Calculated properties

We ran r²SCAN on Mn2Co5SnB2 [P4/mbm, no. 127] and found that its minimum Co–B interatomic distance is 2.01 Å, its minimum Mn–B interatomic distance is 2.51 Å and its minimum Co–Sn interatomic distance is 2.52 Å.
When V5Ge3 [I4/mcm, no. 140] is calculated with r²SCAN, the NN Ge–Ge separation is 2.41 Å, the NN V–V separation is 2.41 Å and the minimum V–Ge interatomic distance is 2.53 Å.
When Ca6GeSi2 [Immm] is calculated with r²SCAN, the NN Si–Si separation is 2.42 Å, the minimum Ca–Si interatomic distance is 2.97 Å and the minimum Ca–Ge interatomic distance is 3.16 Å.
We ran r²SCAN on CeZnIn [P63/mmc, no. 194] and found that its minimum Zn–In interatomic distance is 2.74 Å and its minimum Ce–In interatomic distance is 3.34 Å.